Within ωB97M-V//ωB97X-D3(BJ) (ωB97X-V for some structures), the gas-phase ligand exchange Ru(Me-amd)2(CO)2 + BH3 → RuH(Me-amd)(CO)2 + BH2N(C(CH3)(NCH3))(CH3) (Me-amd: N,N'-dimethylacetamidinate) (remark: not checked against measurements) is found to have a ΔH of reaction at 298 K of -77.9 kJ/mol, a reaction Gibbs free energy (T = 100 °C, p = 1 bar) of -97.0 kJ/mol, a reaction Gibbs free energy (T = 200 °C, p = 1 bar) of -103.1 kJ/mol, a reaction Gibbs free energy (T = 300 °C, p = 1 bar) of -109.3 kJ/mol and a reaction Gibbs free energy (T = 400 °C, p = 1 bar) of -115.6 kJ/mol. Within r2SCAN on r2SCAN+rVV10 geometries, an O atom (bonded to O and Al of the surface; accepting an H bond from O) of adsorbed atomic O on amorphous Al2O3 with 7.2 OH per nm² (coverage 0.90 per nm²) (remark: one small patch, and a learned potential made the glass; the surface is metastable, as it has a lower form; at best metastable, as a reacted form is lower; a bond of the surface opens) is found to have a net Bader charge of the oxygen atom in the ground state of -0.75 e. An S atom (in CH3O3S; bonded to 3 O and C) of the adsorbed product of the step OH* + MeSO3H → O3SMe* + H2O on hydroxylated wurtzite ZnO(0001), with 5.6 bridging OH per nm² (coverage 0.92 per nm²) was studied in r2SCAN ΔSCF on r2SCAN+rVV10 geometries (remark: not checked against measurements; the slab has an unscreened polarization field; the product may have lower forms), where its S 2p3/2 binding energy shift with respect to S bound to 3 O and one C in gaseous methanesulfonic acid equals -2.34 eV, its initial-state part of the S 2p3/2 shift (relative to S bonded to 3 O and C in gaseous MeSO3H) equals -0.76 eV and its final-state (screening) part of the S 2p3/2 shift (relative to S bonded to 3 O and C in gaseous MeSO3H) equals -1.58 eV. O vacancy in the vicinity of the a-InGaZnO₄/a-SiO₂ interface (1.6 Å into the amorphous SiO2 from interface 1) was studied in TASK (remark: one site in one model; a metastable level in HSE06; a nearby site is lower; a lower state of another sort isn't counted; the same calculation in HSE06 missed its lab check), where its ε(+1/0) − E_VBM, a-InGaZnO₄ equals 0.55 eV.